We ran r2SCAN+rVV10 on Cs2PbMgI6 in Fm-3m and found that its formation energy relative to the convex hull is 49 meV/atom, its atomization energy per atom is 2.81 eV atom⁻¹, its volumetric mass density is 4.75 g cm⁻³ and its formation enthalpy with spin-orbit coupling is -1.251 eV atom⁻¹.